Calculated properties

Formula, Space group, System, Method, Remark, Result
Ca3N2, "P-3m1, No. 164", "(10-11) slab, 8.9 Å thick film", MS2, doubtful: it includes the strain energy of another functional's geometry, surface energy 0.8 J/m2
ordered Mg0.75Cd0.25B2, "P6/mmm, No. 191", -, r²SCAN, -, density 3.790 g/cm³; mean distance to the nearest neighbour 2.024 Å; lattice constant a 6.182 Å; lattice constant c 3.598 Å; mean distance from Mg to its 12 nearest neighbours 2.531 Å; mean distance from Cd to its 12 nearest neighbours 2.545 Å
YGaSe2, "R-3m, No. 166", -, HSE, -, calculated widest gap near the Fermi level 1.062 eV; calculated gap between filled and empty levels 1.062 eV
CaPd12Sn3, "P4/mmm, No. 123", "Sb substitutional on Sn (site 2 of 2), 1 of 6 replaced", MS-PBEl, -, density of states within about 0.4 eV of the Fermi level 0.512 states/eV per atom
Ru2IrCuAl2, "P4/mmm, No. 123", "(101) slab, 8.4 Å thick film", r²SCAN, -, mean distance to the nearest neighbour 2.485 Å; distance between the film's outermost nuclei 7.104 Å; shortest distance between two atoms 2.421 Å
Cs2PbF2Cl2, "I4/mmm, No. 139", "(100) slab, 7.3 Å thick film", HSE, -, mean distance to the nearest neighbour 2.795 Å; distance between the film's outermost nuclei 4.826 Å; shortest distance between two atoms 2.320 Å
SrMgAu2Ge2, "C2/m, No. 12", "In substitutional on Au, 1 of 8 replaced", PET-MAD-S 1.6 (machine-learned potential), -, substitution energy 0.5 eV
Y2Ni3InGe4, "P-4m2, No. 115", -, GGA-PBEsol, -, volume 17 Å³/atom
Ba2AuS3, "C2/m, No. 12", "Bi substitutional on Au, 1 of 5 replaced", GGA-PBEsol, -, density of states within about 0.4 eV of the Fermi level 0.115 states/eV per atom
TiAl, "Pmma, No. 51", "(010) slab, 9.7 Å thick film", HSE, -, work function 4.0 eV
TiTe, "P4/nmm, No. 129", "neutral Ti-on-Te antisite defect, 32-atom host supercell, Ti-rich regime", HSE06+D3(BJ), doubtful: it includes the strain energy of another functional's geometry, defect formation energy 1.6 eV
TiTa5, "P21/m, No. 11", "(010) slab, 9.2 Å thick film", HSE, doubtful: it includes the strain energy of another functional's geometry, surface energy 2.5 J/m2
NbRu2Al, Fm-3m, "Pd substituting for Al, 1 in 8", r²SCAN, -, lattice constant a 6.159 Å; mean distance from the doped site to its 8 nearest neighbours 2.732 Å; change in volume per atom 0.244 %
tetragonal Pt3Al, "P4/mbm, No. 127", "Nb substitutional on Pt (site 3 of 3), 1 of 24 replaced", r²SCAN, -, lattice constant a 5.459 Å; lattice constant c 7.992 Å; change in volume per atom 0.967 %
FeSb2O6, "P42/mnm, No. 136", "neutral O vacancy defect (site 1 of 2), simulation box of 36 atoms", GGA-PBEsol, -, density of states within about 0.4 eV of the Fermi level 0.251 states/eV per atom; spin polarisation near the Fermi level -68.96 %; net spin moment of the cell 17.15 μB; largest spin moment on one atom 3.624 μB
Fe2Co3, I4/mmm, -, PBEsol+DMFT, -, largest lasting moment of a d shell in the paramagnet 2.240 μB; largest instantaneous moment of a d shell 2.578 μB
Ti6Pb2O, "P-3m1, No. 164", "Ge substitutional on Pb, 1 of 6 replaced", GGA-PBEsol, -, density of states within about 0.4 eV of the Fermi level 1.009 states/eV per atom
CoPdCuSn, "P3m1, No. 156", "(11-20) slab, 5.8 Å thick film", r²SCAN, -, mean distance to the nearest neighbour 2.521 Å; distance between the film's outermost nuclei 4.526 Å; shortest distance between two atoms 2.370 Å
FeCoAl2, "P4/mmm, No. 123", "Hg substitutional on Al, 25% Hg-doped, under +2.25% (001) epitaxial strain", PBEsol+DMFT, -, largest lasting moment of a d shell in the paramagnet 0.969 μB; largest instantaneous moment of a d shell 1.889 μB
NaRhS2, "P-3m1, No. 164", -, MACE-MPA-0 (machine-learned potential), -, lowest optical phonon at the zone centre (negative if imaginary) 101.0 cm⁻¹
MoGe2O6, C2/c, "(001) surface, 7.9 Å film", r²SCAN, -, work function 5.6 eV
Sc4RhAg3, "P4/mmm, No. 123", -, LDA, -, density of states within about 0.4 eV of the Fermi level 0.869 states/eV per atom
CoRhAs2S2, P21, -, HSE, -, volume 15 Å³/atom
ordered PtSe1.5Te0.5, "P2/m, No. 10", "neutral Se vacancy defect (site 3 of 3), 24-atom supercell, referenced to the pure elements", r²SCAN+rVV10, -, defect formation energy 2.1 eV
Zr2TaFe, "P4mm, No. 99", "(110) slab, 8.8 Å thick film", LDA, -, density of states within about 0.2 eV of the Fermi level 1.020 states/eV per atom; spin polarisation near the Fermi level -4.62 %; largest spin moment on one atom 0.549 μB
MgZn3O4, I4/mmm, "neutral O vacancy (next to 2 Mg and 4 Zn), 40-atom cell, from the pure elements", r²SCAN, -, defect formation energy 5.3 eV
Mn2GeO4, "Pbam, No. 55", "(010) slab, 4.6 Å thick film", r²SCAN+rVV10, not the ground state, ionization energy 3.9 eV
Ti5FeN6, "C2/m, No. 12", "neutral Fe-on-Ti antisite defect (site 3 of 3), 36-atom supercell, referenced to the pure elements", HSE, not the ground state; doubtful: it includes the strain energy of another functional's geometry, defect formation energy 3.4 eV
Nb2Pd9Zn, P4/mmm, "neutral Nb vacancy, 24-atom cell", GGA-PBEsol, -, density of states within about 0.4 eV of the Fermi level 0.683 states/eV per atom
PtCuAl, "P-3m1, No. 164", -, r²SCAN+D3(BJ)-ATM, -, density of states within about 0.4 eV of the Fermi level 0.321 states/eV per atom
NbCu2, "P6/mmm, No. 191", "(11-20) slab, 4.2 Å thick film", HSE12s+SOC, -, work function 4.5 eV
GeSiN2O, Pmm2, "P substituting for N (next to 1 Ge and 2 Si), 1 in 16", HSE, -, lattice constant a 3.013 Å; lattice constant b 9.046 Å; lattice constant c 4.818 Å; mean distance from the doped site to its 3 nearest neighbours 2.192 Å; change in volume per atom 1.495 %